DFT results

[PBEsol] SrTiO3 [Amm2], at 3 GPa: distance from strontium to the furthest atom in its first coordination sphere = 2.748 Å, (V − V0)/V0 = -1.710 %
[PBE] SrC2-II, -2% [001] uniaxial strain: distance from strontium to the furthest atom in its first coordination sphere = 3.032 Å, average strain perpendicular to the loading direction = 0.799 %